formula, symmetry, theory, optical absorption edge at 1 μm⁻¹ (direct transitions only) [eV], calculated absorption onset relative to the band gap [eV], optical absorption edge at 10 μm⁻¹ (direct transitions only) [eV], "linear absorption coefficient (direct transitions, 589 nm) [per μm]", "ideal solar cell efficiency η (thickness L = 0.5 μm, direct absorption) [%]"
Fr3Ce(PO4)2, P-3m1, r2SCAN+U shifted to the HSE06 gap, 5.49, 1.36, 7.27, 0.00, 0.0
monoclinic Zr3O3N2, "Cm, monoclinic", r2SCAN shifted to the HSE06 gap, 4.27, 0.25, 4.49, 0.00, 0.0
PbCoF4, I41/a, r2SCAN+U shifted to the HSE06 gap, 5.25, 0.21, 6.10, 0.00, 0.0
trigonal Al2Rb2Sb2O7, "P-3m1, trigonal", r2SCAN shifted to the HSE06 gap, 4.82, 0.17, 4.91, 0.00, 0.0